Computed values

Within rev-vdW-DF2, the band of the rock of CH3 bonded to Si (mixed with the antisymmetric Si-C stretch of CH3 bonded to Si; the 3rd highest in wavenumber of 3 such; one mode per cell) at the reacting site after the step O-H* + HfCl4 → O-HfCl3* + HCl on α-cristobalite SiO2(101) with 2.4 OSiMe3 and 2.4 OH per nm² (1.6 nm² cell) (remark: such values missed their lab check in r2SCAN+rVV10; one of several forms of this termination; the product may have lower forms) is found to have an ω_harm of 693 cm⁻¹.